Calculated properties

Q: What does HSE12s+SOC give for Ag$_{6}$Au$_{3}$In$_{2}$ in C2/m, No. 12?
A: The mean density of states in a window of roughly ±0.4 eV centred on E$_{F}$ is 0.239 states/eV per atom.